DFT results

orthorhombic PbReO₄Cl [Pmn2₁]; HSE06+D3; energy of formation -1.5 eV per atom
Cr5Ge3 [I4/mcm]; DFT (r2SCAN); energy of formation 0.0 eV per atom
rhombohedral NaCaSb₃O₉ [R3̄]; DFT (PBEsol); energy of formation -1.8 eV per atom
cubic La₂PtIn [Fm3̄m]; DFT (PBE); energy of formation -0.6 eV per atom
Th3Si2 [P4/mbm]; DFT (PBE); energy of formation -0.7 eV per atom [observed: formation enthalpy -284.9 kJ/mol (tetragonal, 298 K)]
tetragonal ThMnGe₃ [I4mm]; DFT (r2SCAN); energy of formation -0.4 eV per atom
orthorhombic AcIr₂P [Cmcm]; DFT (r2SCAN); energy of formation -1.0 eV per atom
hexagonal KNbO₂ [P6₃/mmc]; DFT (r2SCAN); energy of formation -2.3 eV per atom
orthorhombic Ra₂BaTiO₅ [Ima2]; DFT (r2SCAN); energy of formation -3.1 eV per atom
rhombohedral In₃Hf₄N₃ [R3̄m]; DFT (r2SCAN); energy of formation -1.2 eV per atom
cubic RbTlMg₂F₆ [Fm3̄m]; DFT (r2SCAN); energy of formation -3.3 eV per atom
MgAu4 [I4/m]; DFT (r2SCAN); energy of formation -0.3 eV per atom